Simulation summary

## cubic SrZrO3 (Pm-3m)
PBEsol results
ΔEf: -3.35 eV per atom
lab value: SrZrO3 (Pnma): formation enthalpy -1767.3 kJ/mol, or -3.6634 eV/atom (298 K)

## WPtTe4 (P2/m)
rVV10 results
wavenumber of the lowest-lying optical phonon at the Brillouin zone centre (negative if imaginary): 48.19 cm^-1

## umangite (Cu3Se2), +2% biaxial strain in the (001) plane, other dimensions held
PET-MAD-S 1.6 (machine-learned potential) results
strain energy: 6.801 meV/atom
average of the two in-plane principal stresses (tension taken as positive): 3.018 GPa

## ZrGe2SiO8 (Cmmm, no. 65), -0.8% biaxial strain in the (001) plane
PBEsol results
wavenumber of the lowest-lying optical phonon at the Brillouin zone centre (negative if imaginary): -94.36 cm^-1
mean clamped-ion dielectric constant: 4.528
mean long-wavelength refractive index: 2.128

## ordered In0.2Sc0.8N (I4/m, no. 87)
HSE03 results
calculated min. direct gap: 2.358 eV

## In2AlB3N6 (P-6, no. 174)
r²SCAN+rVV10 results
calculated band-gap energy: 2.35 eV

## MoSiC2 (P3m1)
PET-MAD-S 1.6 (machine-learned potential) results
cell volume per atom: 11.5 Å³ per atom

## CrVO3 (R3, no. 146)
PBE results
net magnetic moment μ: 0.46 μ_B/atom

## InGa4N5 (I-4m2)
PBEsol results
cell volume per atom: 12.1 Å³ per atom

## Ti5CN4 (R-3m, no. 166)
r²SCAN results
electronic density of states near the Fermi level (within about 0.2 eV): 0.386 states/eV per atom

## sanmartinite (zinc tungstate), -2% biaxial strain in the (100) plane
PET-OMat-S+D3(BJ) (machine-learned potential) results
strain energy: 6.786 meV/atom
average of the two in-plane principal stresses (tension taken as positive): -4.925 GPa

## Na2Ti4Cr2O13 (C2/m, no. 12)
PBE+U results
ΔEf: -2.86 eV per atom

## ordered W0.5Mo0.5O3 (P4cc, no. 103), -2.25% biaxial strain in the (001) plane
r²SCAN results
cell volume per atom: 13.1 Å³ per atom

## SnSSe (Cm), +1.6% biaxial strain in the (001) plane
PBE+D3(BJ) results
calculated min. direct gap: 0.809 eV

## perovskite cesium cadmium fluoride
HSE03 results
calculated min. direct gap: 6.389 eV

## Hf3TiSe4Te4, sheet
PBE results
average nearest-neighbor distance ⟨dNN⟩: 2.702 angstrom
thickness between the outermost atoms: 3.394 angstrom
unit-cell edge length a: 7.637 angstrom
average of the 6 shortest interatomic distances from the Ti site: 2.713 angstrom

## GeP (germanium phosphide), freestanding sheet, +2.4% biaxial strain in its plane
PW91 results
average electron effective mass: 0.26 m₀

## CoCu (P-6m2, no. 187)
PBEsol results
ρ: 9.344 g/cc
average nearest-neighbor distance ⟨dNN⟩: 2.457 angstrom
unit-cell edge length a: 2.457 angstrom
lattice parameter c: 4.163 angstrom
average of the 12 shortest interatomic distances from the Cu site: 2.488 angstrom

## ScBN2 (I41/amd, no. 141), at 5 GPa
r²SCAN results
cell volume per atom: 9.8 Å³ per atom

## AuSbTe2O8 (P2, no. 3), on the lattice of AuSbW2O8
HSE06@PBE results
remark: doubtful: the step to a band edge, which was taken from another method's bands, may not hold here
calculated band-gap energy: 0.91 eV

## LiInO2 (lithium indium oxide) (P4/mmm, no. 123), started as P4/mmm
PBEsol results
cell volume per atom: 10.2 Å³ per atom

## GeSn3O4 (Cm), at 2 GPa
HSE06@PBE results
calculated min. direct gap: 2.400 eV

## PtRuNi2Si4 (Pm)
SevenNet-0 (machine-learned potential) results
remark: without LO-TO splitting
ω_max(Γ): 363 cm^-1

## GeO2 (Cc), +1.5% biaxial strain in the (001) plane, other dimensions held
PBE results
strain energy: 1.053 meV/atom
average of the two in-plane principal stresses (tension taken as positive): 0.988 GPa